According to PET-OMat-S+D3(BJ) (machine-learned potential), CuGa3As2Te2 (P-4m2) (+0.5% biaxial strain in the (110) plane) (remark: without LO-TO splitting) has a top optical phonon of 255 cm⁻¹. At the GGA-PBEsol level, orthorhombic SnMg$_2$GeN$_4$ (#31) (-1.5% uniaxial strain along [100]) (remark: without LO-TO splitting) shows a top optical phonon of 717 cm⁻¹.